Computed values

## monoclinic HfO2 (P21/c), Al on Hf's site, charge -1, atom: O with 3 Hf at 2.05 to 2.10 Å, 2.8 Å from the defect
PBEsol ΔSCF on r²SCAN geometries results
remark: such values missed their lab check
O 1s core-level shift relative to the same site in the perfect crystal: -0.82 eV
O 1s binding energy minus its site-averaged value in the defect-free lattice: -0.58 eV

## orthorhombic Hf0.5Zr0.5O2(100) on amorphous SiO2, O atom (bonded to 2 Si at 1.61 Å with an angle of 132°; 6.1 Å into the amorphous SiO2 from the interface) in a stack
HSE06 ΔSCF results
remark: atoms' shifts narrowly missed their lab check; one small model of the interface; the alloy is an ordered stand-in; includes this model's interface dipole
O 1s CLS (ref. mean BE inside o-Hf$_{0.5}$Zr$_{0.5}$O$_2$): 1.75 eV

## bixbyite In$_2$O$_3$ (Ia-3), Al incorporated on the In sublattice neighboring an interstitial H atom ($\mathrm{Al_{In}}$–$\mathrm{H_{i}}$), charge +1, on the In site with 6 O at 2.18 Å, atom: O with 1 H at 0.98 Å, 1 Al at 2.05 Å, 3 In at 2.29 to 2.62 Å and 1 O at 2.59 Å, 1.0 Å from the defect
PBEsol ΔSCF on r²SCAN geometries results
remark: such values missed their lab check
O 1s binding energy shift with respect to the pristine bulk: 1.98 eV

## adsorbate-free Y$_2$O$_3$(111) in the bixbyite structure, O atom (in ClMoO2; bonded to Mo) of reacted MoO2Cl2 (split into ClMoO2 (on O and Y) and Cl (on Y)), adsorbate coverage of 0.52 per nm²
PBEsol ΔSCF on r²SCAN+rVV10 geometries results
remark: not checked against measurements; other products may be lower
ΔBE(O 1s) vs. O bonded to Mo in MoO$_2$Cl$_2$(g): -2.90 eV